hydroxylated m-ZrO2(001) (7.5 bridging OH/nm²) after adsorption of 0.9 HCl/nm², 1.07 nm² cell by r2SCAN+rVV10 (remark: from a provisional projection) => mean ICOHP per Cl–Zr bond, added Cl with 1 Zr neighbours -3.16 eV, average Cl–Zr ICOBI of added Cl atoms coordinated to 1 Zr 0.52